Simulation summary

Task: estimate the HSE06 result for a (001)-oriented surface of Al₄Y₂Sr₆O₁₅ (C2) (SrO termination above Sr, from the bulk band edges).
Answer: electron affinity (EA) -0.67 eV

Q: What does HSE06 give for ZnS2O6Cl2 (P-3)?
A: The calculated monolayer band gap is 6.20 eV.

Q: What does r2SCAN with HSE06 band edges give for a vacant N site in ZnSr₂N₂ (I4/mmm) (optimal growth conditions for forming the defect) (remark: further charges may be stable)?
A: The formation energy at the VBM for charge state +1 is -1.02 eV and the formation energy at the VBM for charge state 0 is 0.63 eV.

Task: estimate the r2SCAN+rVV10 result for Sn₃CdCs₂Se₈ (P2₁2₁2₁).
Answer: formation enthalpy -0.79 eV atom⁻¹